First-principles data

Calculations on Mg3H2Cl4 (space group I4/mmm, #139) with PBE+D3 yield a directionally averaged hole effective mass (harmonic mean) of 1.048 m₀. With AM05, we obtain for MgCdZn6O8 (space group Pm, #6) a directionally averaged hole effective mass (harmonic mean) of 0.638 m₀ and a MgZn3O4–CdZn3O4 mixing energy (Pm endmembers as reference) of 3.571 meV/atom. With DFT (PBE), we obtain for Hf2AsO2Br (space group P21, #4) a directionally averaged hole effective mass (harmonic mean) of 0.609 m₀. With WC, we obtain for Li2TaNbO6 (space group R-3, #148) a directionally averaged hole effective mass (harmonic mean) of 1.721 m₀. With DFT (PBEsol), we obtain for Sc2AlBiO6 (space group R3, #146) a directionally averaged hole effective mass (harmonic mean) of 1.775 m₀, a VRH shear modulus G of 77.07 GPa, a Hill-averaged Young's modulus of 199.7 GPa, an elastic modulus C11 of 302.3 GPa, an elastic modulus C12 of 146.4 GPa and an elastic modulus C13 of 96.09 GPa. With DFT-LDA, we obtain for tin dioxide (space group P63mc, #186) a directionally averaged hole effective mass (harmonic mean) of 1.331 m₀. Calculations on a 2D form of TiPt2Te2Se4 with revPBE yield a directionally averaged hole effective mass (harmonic mean) of 0.503 m₀. Calculations on ZnCd4S4Se (space group Cm, #8) with DFT (PBE) yield a directionally averaged hole effective mass (harmonic mean) of 0.326 m₀ and a Cd5S4Se–Zn5S4Se mixing energy (Imm2 endmembers as reference) of 8.630 meV/atom. Calculations on YSc2In2N5 (space group C2/m) with DFT (PBE) yield a directionally averaged hole effective mass (harmonic mean) of 0.669 m₀. With DFT (PBE), we obtain for Cd4Te3S (space group P-43m, #215) a directionally averaged hole effective mass (harmonic mean) of 0.136 m₀. Calculations on lithium tellurate (space group Cmcm, #63) with PBE+D3(BJ) (remark: doubtful) yield a directionally averaged hole effective mass (harmonic mean) of 2.263 m₀. With MS2, we obtain for NaLiTaNbO6 (space group R3, #146) a directionally averaged hole effective mass (harmonic mean) of 2.979 m₀. Calculations on La4HfTi3O14 (space group R-3m, #166) with DFT (PBE) yield a directionally averaged hole effective mass (harmonic mean) of 0.675 m₀. Calculations on Zr2SnPtS8 (space group C2/m) with r2SCAN meta-GGA yield a directionally averaged hole effective mass (harmonic mean) of 0.748 m₀. With DFT (PBE), we obtain for Sc4InN5 (space group C2/m) a directionally averaged hole effective mass (harmonic mean) of 0.508 m₀. With PBE+D3(BJ), we obtain for BiSbI6 (space group R3, #146) a directionally averaged hole effective mass (harmonic mean) of 1.352 m₀, a VRH shear modulus G of 6.98 GPa, a Hill-averaged Young's modulus of 17.50 GPa, an ω_max(Γ) of the simulation cell of 151.3 cm-1, a BiI3–SbI3 mixing energy (R-3 endmembers as reference) of 0.328 meV/atom and a Hill-averaged Poisson ratio of 0.254.